{"compound": "Ir2NiGa", "space_group": "P4/mmm", "method": "HSE06 hybrid DFT", "formation energy [eV per atom]": -0.25}
{"compound": "SiGe2", "space_group": "P-3m1", "method": "HSE06 hybrid DFT", "remark": "doubtful: it includes the strain energy of another functional's geometry", "formation energy [eV per atom]": 0.01}
{"compound": "ordered Sn0.2Ge0.4Si0.4", "space_group": "R3m", "method": "vdW-DF3-opt1", "remark": "doubtful: it includes the strain energy of another functional's geometry", "formation energy [eV per atom]": 0.10}
{"compound": "YZnNiSn2", "space_group": "I-4m2", "method": "DFT (PBEsol)", "formation energy [eV per atom]": -0.38}
{"compound": "Rb2KIrCl6", "space_group": "I4/m", "method": "DFT-LDA", "formation energy [eV per atom]": -1.81}
{"compound": "Cr2Mn3Al", "space_group": "P4/mmm", "method": "MACE-MPA-0 (machine-learned potential)", "formation energy [eV per atom]": -0.15}
{"compound": "ordered Hf0.5Zr0.5Cu", "space_group": "P4mm", "method": "r²SCAN+SOC", "formation energy [eV per atom]": -0.14}
{"compound": "SnSi8C", "space_group": "R3m", "method": "rev-vdW-DF2", "remark": "doubtful: it includes the strain energy of another functional's geometry", "formation energy [eV per atom]": 0.28}